Calculated properties

Within HSE06-D3(BJ)//r²SCAN+rVV10, BCl3 adsorbed on methylated a-SiO2 representing SiOCH, with surface densities of 2.8 nm⁻² for Si-CH3 and 1.4 nm⁻² for OH (slab cell with a surface area of 1.45 nm²) (remark: not checked against measurements; one patch of a glass that a learned potential made; the slab may have a lower form) is found to have a molecular ΔE_ads (negative for binding) of -0.52 eV.